compound  system  method  remark  proposed-path barrier height above the adsorbed initial state [eV]
reaction cyclo[CH(SiI2)CHCHCHCH]* → cyclo[CH(SiI)CHCHCHCH]* + I* on Si-terminated hexagonal MoSi2(10-11)  -  r²SCAN+rVV10//rev-vdW-DF2  the same calculation in rev-vdW-DF2 missed its lab check; the surface itself rearranges; no saddle, as the path falls straight to the products  0.46
the reaction Mo(PhEt)* → Mo* + PhEt* on Mo(111)  PhEt: ethylbenzene  optB88-vdW//rev-vdW-DF2  the same calculation in rev-vdW-DF2 missed its lab check; no saddle, as the path falls straight to the products  0.72
the reaction Ru(cyclo[C(CHCH3)CHCHCHCH])(EtCp)* → Ru(EtCp)* + cyclo[C(CHCH3)CHCHCHCH]* on Ru(10-11)  -  RPBE//rev-vdW-DF2  close to its periodic image, so may depend on the cell's size; no saddle, and the path may rise further  1.08